We ran BEEF-vdW on monoclinic Hg4Mg2SSe5 [Cm] (+0.75% biaxial strain in the (100) plane) and found that its strain energy is 0.595 meV per atom and its half-trace of the in-plane stress tensor (compression negative) is 0.439 GPa.

We ran DFT-LDA on tetragonal scheelite BiO4V [I41/a] (+1% uniaxial strain along [001]) and found that its strain energy is 0.500 meV per atom and its uniaxial tensile stress (negative in compression) is 1.267 GPa.

We ran r2SCAN meta-GGA on Cs2ZrCl6 [P-3m1] (+1.5% uniaxial strain along [1-100]) and found that its strain energy is 0.536 meV per atom and its uniaxial tensile stress (negative in compression) is 0.358 GPa.

We ran DFT (PBEsol) on CaCdZn2S4 [Amm2] (-1.5% uniaxial strain along [100]) and found that its strain energy is 1.011 meV per atom and its uniaxial tensile stress (negative in compression) is -0.948 GPa.

When GaSnSe3 [P-31m] (+1.5% biaxial strain in the (0001) plane, other dimensions held) is calculated with r2SCAN+rVV10, the strain energy is 4.887 meV per atom and the half-trace of the in-plane stress tensor (compression negative) is 2.029 GPa.

When monoclinic CdPbSn2Te4 [P2/m] (-2.4% uniaxial strain along [001], other dimensions held) is calculated with PET-OMat-S (machine-learned potential), the strain energy is 3.760 meV per atom and the uniaxial tensile stress (negative in compression) is -1.566 GPa.

When tetragonal As3Cs2Mg4Na2Sb [I4mm] (-1.2% biaxial strain in the (001) plane) is calculated with PET-OMAD-S (machine-learned potential), the strain energy is 1.482 meV per atom and the half-trace of the in-plane stress tensor (compression negative) is -0.684 GPa.

We ran PET-OMat-S (machine-learned potential) on tetragonal AsGeRu2Sr [I4mm] (+1% biaxial strain in the (001) plane) and found that its strain energy is 2.753 meV per atom and its half-trace of the in-plane stress tensor (compression negative) is 2.216 GPa.